At the r2SCAN meta-GGA level, Mo2NiP3 (P63/mmc) shows a magnetic moment of 0.0 μ_B/atom.